4-atom Mn cluster on the bare, p(2×2)-reconstructed Si(100) surface with buckled dimers, minimum-energy configuration found, non-reacted with the surface; GGA-PBEsol (remark: the same calculation in r2SCAN+rVV10 missed its lab check; its magnetic state differs between methods; the flat form isn't level); mean adsorption energy per atom relative to free atoms (positive = exothermic): 3.67 eV
6-atom cobalt cluster supported on β-Si3N4(10-10) bearing 4.5 NH2 and 4.5 NH per square nanometre, minimum-energy configuration found, non-reacted with the surface; r²SCAN+rVV10 (remark: this method missed its lab check; an atom lies within the surface); mean adsorption energy per atom relative to free atoms (positive = exothermic): 2.91 eV; reaction energy for dissociation into adsorbed fragments of 4 and 2 atoms: 2.69 eV; reaction energy for dissociation into adsorbed fragments of 3 and 3 atoms: 2.86 eV